{"compound": "gas-phase ligand exchange Sc(Me-amd)Cp2 + Si2H6 → ScHCp2 + CH3NC(CH3)N(CH3)SiH2SiH3", "system": "Me-amd: N,N'-dimethylacetamidinate", "method": "ωB97X-D3(BJ)", "new Sc–H bond length in the first product [Å]": 1.82, "Mayer bond order of the new Sc-H bond in the first product": 0.96, "Hirshfeld charge of Sc in the first product [e]": 0.40, "r(Si–N) for the bond formed in the second product [Å]": 1.77, "MBO of the newly formed Si–N bond in product 2": 1.12, "Hirshfeld atomic charge of silicon at the reaction centre in the second product [e]": 0.25}